Simulation summary

Dy6Ni16Ge7 (Fm-3m) / r²SCAN / bulk modulus 144 GPa